{"formula": "AuBiSn", "sg": "F-43m", "xc": "MACE-MPA-0 (machine-learned potential)", "volume per atom [Å^3/atom]": 28.1}